compound	case	functional	remark	ΔE‡ (from the adsorbed state) [eV]	apparent activation energy (TS relative to the separated reactants) [eV]	reverse barrier from the adsorbed products [eV]	overall kinetic barrier for reaction and desorption (largest cumulative climb between any state and a later one) [eV]
hydroxylated wurtzite ZnO(0001), with 5.6 bridging OH per nm²	reaction O-ZnEt* + N2O → O-Zn(OEt)* + N2 (oxidant's insertion; following O-H* + ZnEt2 → O-ZnEt* + C2H6; the grafted Zn is bonded to one O and one OH of the surface), 1.08 nm² cell	ωB97M-V//r²SCAN+rVV10	not checked against measurements; a structure isn't fully relaxed; the polar slab has an unscreened field	2.01	1.63	5.11	2.01